Simulation summary

[HSE06 on r2SCAN geometries] 3C-SiC:Mn (F-43m, [Mn] = 1.5×10²¹ cm⁻³, 3.12% of Si sites), neutral dopants in a periodic supercell, undoped r2SCAN lattice parameters, without SOC (remark: not checked against measurements): calculated mean energy of the second-lowest majority-spin impurity band in the gap above the valence band edge = 1.86 eV, calculated second-lowest majority-spin gap impurity band minimum relative to the VBM = 1.71 eV, calculated top edge of the second-lowest spin-majority impurity band in the band gap relative to the valence band maximum = 1.86 eV, occupancy of the second-lowest majority-spin band of impurity states in the forbidden gap = 0.0 %, localisation on Mn of the next-to-lowest majority-spin impurity band in the gap = 38 %, share of the second-lowest majority-spin intragap impurity band carried by the host atoms adjacent to the Mn dopant = 30 %